Calculated properties

According to DFT-r2SCAN, ReSbO6 (P4/mmm) has a theoretical density of 6.14 g/cc and an E_coh of 4.85 eV/atom.
According to optB86b-vdW, Ga2SiTe (No. 122) has a theoretical density of 4.68 g/cc and an energy above the convex hull of competing phases of 39 meV/atom.
According to DFT-PBEsol, Zr2CoP (P21/m) has a theoretical density of 7.00 g/cc, an energy above the convex hull of competing phases of -1 meV/atom and a DOS at the Fermi level of 0.87 per eV per atom.
At the DFT-r2SCAN level, SrGaGe2 (No. 63) shows a theoretical density of 5.34 g/cc, an energy above the convex hull of competing phases of 99 meV/atom, an E_coh of 3.49 eV/atom and a DOS at the Fermi level of 0.30 per eV per atom.
According to DFT-PBEsol, rock-salt YSb (Fm-3m) has a theoretical density of 6.11 g/cc and a DOS at the Fermi level of 0.15 per eV per atom. Measurements on it find a density of 5.97 g/cm³ (298 K).
At the DFT-r2SCAN level, BaTm2S4 (No. 62) shows a theoretical density of 5.74 g/cc and an energy above the convex hull of competing phases of -79 meV/atom. As measured, it has a density of 5.75 g/cm³ (CaFe2O4 type, X-ray density).
According to r2SCAN+U, Co16SiO3(CO3)15 (No. 155) has a theoretical density of 4.21 g/cc and an energy above the convex hull of competing phases of 26 meV/atom.
At the r2SCAN+rVV10 level, Zn4SeS3 (No. 215) shows a theoretical density of 4.51 g/cc, an energy above the convex hull of competing phases of 8 meV/atom and an E_coh of 3.26 eV/atom.
At the DFT-r2SCAN level, TmIr (No. 221) shows a theoretical density of 15.87 g/cc, an energy above the convex hull of competing phases of -42 meV/atom and a DOS at the Fermi level of 0.25 per eV per atom.
According to DFT-r2SCAN, Sr4Al6O12Se (I-43m) has a theoretical density of 3.21 g/cc, an energy above the convex hull of competing phases of 2 meV/atom and an E_coh of 6.08 eV/atom.
According to DFT-r2SCAN, CaAu3Ga3 (No. 11) has a theoretical density of 10.35 g/cc, an energy above the convex hull of competing phases of 38 meV/atom, an E_coh of 3.44 eV/atom and a DOS at the Fermi level of 0.36 per eV per atom.
According to DFT-r2SCAN, CoSi31B16P16 (No. 5) has a theoretical density of 2.74 g/cc, an energy above the convex hull of competing phases of 86 meV/atom and an E_coh of 4.90 eV/atom.
At the DFT-r2SCAN level, Ti2PbC (P63/mmc) shows a theoretical density of 8.39 g/cc, an energy above the convex hull of competing phases of -33 meV/atom, an E_coh of 5.63 eV/atom and a DOS at the Fermi level of 0.51 per eV per atom. Experimentally, Ti2PbC (P63/mmc) has a density of 8.55 g/cm³ (theoretical density from lattice parameters).
At the r2SCAN+rVV10 level, KPt2In2 (No. 139) shows a theoretical density of 9.44 g/cc, an E_coh of 4.12 eV/atom and a DOS at the Fermi level of 0.501 per eV per atom.
At the DFT-PBEsol level, Ba3La8CuF32 (Cm) shows a theoretical density of 5.35 g/cc and an energy above the convex hull of competing phases of 75 meV/atom.
At the DFT-r2SCAN level, Zr36Ga12CO12 (No. 25) (spin-restricted) shows a theoretical density of 7.01 g/cc, an E_coh of 6.06 eV/atom and a DOS at the Fermi level of 0.483 per eV per atom.
According to DFT-r2SCAN, NaTa3O8 (No. 72) has a theoretical density of 8.70 g/cc, an energy above the convex hull of competing phases of 8 meV/atom and an E_coh of 6.99 eV/atom.
According to r2SCAN+U, langasite-type Ba3Fe3TaSi2O14 has a theoretical density of 5.16 g/cc and an energy above the convex hull of competing phases of -1 meV/atom.
At the r2SCAN+rVV10 level, CoSb3 (No. 204) (spin-restricted) shows a theoretical density of 7.68 g/cc and an E_coh of 3.50 eV/atom. Experimentally, CoSb3 (skutterudite, Im-3) has a density of 7.64 g/cm³.
According to r2SCAN+rVV10, Cu2ZrSe3 (No. 12) has a theoretical density of 6.08 g/cc, an energy above the convex hull of competing phases of -18 meV/atom and an E_coh of 4.60 eV/atom.
At the r2SCAN+rVV10 level, Hg8Cd3WTe12 (P1) shows a theoretical density of 7.30 g/cc, an energy above the convex hull of competing phases of 137 meV/atom, an E_coh of 2.12 eV/atom and a DOS at the Fermi level of 0.17 per eV per atom.
According to DFT-r2SCAN, CuPt-ordered InGaP2 has a theoretical density of 4.45 g/cc, an energy above the convex hull of competing phases of 42 meV/atom and an E_coh of 3.41 eV/atom.
According to DFT-r2SCAN, Mn3As (No. 63) has a theoretical density of 7.03 g/cc, an energy above the convex hull of competing phases of 156 meV/atom, an E_coh of 3.26 eV/atom and a DOS at the Fermi level of 0.53 per eV per atom.
According to DFT-r2SCAN, HoRh6Sb4 (No. 187) has a theoretical density of 10.64 g/cc, an energy above the convex hull of competing phases of 2 meV/atom and a DOS at the Fermi level of 0.49 per eV per atom.
At the r2SCAN+rVV10 level, Ba4Cu (No. 12) shows a theoretical density of 3.80 g/cc, an energy above the convex hull of competing phases of 22 meV/atom, an E_coh of 2.59 eV/atom and a DOS at the Fermi level of 0.97 per eV per atom.
At the DFT-PBEsol level, Mo2BC (No. 63) shows a theoretical density of 8.76 g/cc, an energy above the convex hull of competing phases of 52 meV/atom and a DOS at the Fermi level of 0.36 per eV per atom. Experiment gives it a density of 8.74 g/cm³ (from unit cell).
At the r2SCAN+U level, NaMnSi2O6 (No. 15) shows a theoretical density of 3.59 g/cc and an energy above the convex hull of competing phases of -15 meV/atom. As measured, it has a density of 3.61 g/cm³ (namansilite (pyroxene)).
At the r2SCAN+rVV10 level, CrB-type TiB shows a theoretical density of 4.63 g/cc, an E_coh of 6.51 eV/atom and a DOS at the Fermi level of 0.459 per eV per atom. Experiment gives TiB (Pnma) a density of 4.52 g/cm³ and a cohesive energy of 279 kcal/mol (298 K).
At the DFT-r2SCAN level, NdMgNi4H4 (Pmn21) shows a theoretical density of 6.74 g/cc, an energy above the convex hull of competing phases of 78 meV/atom and a DOS at the Fermi level of 0.20 per eV per atom.
According to DFT-r2SCAN, W31Mo (No. 225) has a theoretical density of 18.92 g/cc, an energy above the convex hull of competing phases of 0 meV/atom, an E_coh of 7.90 eV/atom and a DOS at the Fermi level of 0.35 per eV per atom.
At the r2SCAN+U level, Zn4Cr3Sb(P2O7)4 (No. 1) shows a theoretical density of 4.07 g/cc and an energy above the convex hull of competing phases of 83 meV/atom.
According to DFT-r2SCAN, Y4BiS2 (No. 63) has a theoretical density of 5.91 g/cc, an energy above the convex hull of competing phases of 3 meV/atom, an E_coh of 5.15 eV/atom and a DOS at the Fermi level of 0.31 per eV per atom.